First-principles data

trigonal BaRh$_2$O$_6$ (P-31m, #162); SCAN (remark: doubtful: the average over energy may be far from the value at the Fermi level itself, and can even change the other way); density of states within about 0.2 eV of the Fermi level: 0.514 states/eV per atom
rock-salt aluminum nitride, -2% uniaxial strain parallel to [110]; WC; hole mass (harmonic mean over directions): 0.594 m_e
PbO (Fm-3m); DFT (PBEsol); shear modulus (Hill average): 39.06 GPa; Young's modulus (Hill average): 103.8 GPa; elastic constant C11: 180.2 GPa; elastic constant C12: 60.71 GPa; elastic constant C44: 29.20 GPa; Poisson's ratio (Hill average): 0.328
Y3ScGeBiTe2 (Pm); DFT (LDA) (remark: doubtful: it includes the strain energy of another functional's geometry); energy of formation: -1.18 eV/atom
rhombohedral hexalithium uranate (R-3m, #166), uniaxial ε_[1-100] = +3%, ε$_⊥$ = 0; DFT (r2SCAN); lowest optical phonon at the zone centre (negative if imaginary): 72.25 cm⁻¹; mean electronic relative permittivity: 3.023; long-wavelength refractive index (mean over directions): 1.739
tetragonal Y$_2$ZnAl (P4/mmm, #123); DFT (PBEsol); volume: 22.3 Å³/atom
monoclinic Sr$_2$CaTi$_3$O$_9$ (Pm, #6); hybrid DFT (HSE06); theoretical smallest direct gap: 3.722 eV
Co5Cu2Al7 (P4/mmm); DFT (r2SCAN); density of states within about 0.4 eV of the Fermi level: 0.382 states/eV per atom